DFT results

SevenNet-l3i5 (machine-learned potential) gives Mo8W2Ta (space group C2/m, no. 12) a ΔHf of -0.1 eV per atom. DFT (LDA) gives La2Sb2Te3 (space group R-3m, no. 166) a ΔHf of -0.3 eV per atom.